Compound & Case & Functional & z(O) − z(top atoms of clean surface) [Å] & Shortest O–Si distance [Å] & Shortest O–Mo distance [Å] & r(O···O) to the closest other O in the layer [Å] & O Bader charge [e] \\
\hline
the transition state for diffusion of O into the Si-terminated hexagonal MoSi2(10-11) surface & the most weakly bound atom of an adsorbed layer of 5.6 O atoms/nm² (4 per cell), with the others left on the surface, between its most stable site up to 2.15 Å deep and that 2.15 to 4.3 Å deep & rev-vdW-DF2 & -3.34 & 1.70 & 2.05 & 4.53 & -1.63 \\